First-principles data

* InSc₂Mg [C2/m]: BEEF-vdW density of states within about 0.4 eV of the Fermi level 0.915 states/eV per atom
* Sr₄Sb₂N (100) surface [I4/mmm], 12.6 Å thick film: r2SCAN+SOC density of states within about 0.2 eV of the Fermi level 0.737 states/eV per atom
* MoWSeTe₃ [Pmn2₁], 2D sheet, 1L: MVS (remark: doubtful) ionization energy 5.38 eV
* AlAgMg₂S₄ [I-42m]: DFT (PBEsol) (remark: without LO-TO splitting) top optical phonon 430 cm-1